- amorphous HfO<sub>2</sub> film surface with an areal OH density of 6.7/nm², MoOCl4 adsorbed, slab cell with a surface area of 1.19 nm²: transition-state theory on r2SCAN+rVV10 (remark: not checked against measurements; includes a rearrangement of the surface; one patch of a glass that a learned potential made) Arrhenius activation energy of molecular desorption (250 °C) 2.07 eV, log10 of the prefactor of molecular desorption in s⁻¹ (250 °C) 17.8, log10 of the rate constant of molecular desorption in s⁻¹ (150 °C) -6.9, log10 of the rate constant of molecular desorption in s⁻¹ (250 °C) -2.2, log10 of the rate constant of molecular desorption in s⁻¹ (350 °C) 1.0, log10 of the rate constant of molecular desorption in s⁻¹ (450 °C) 3.3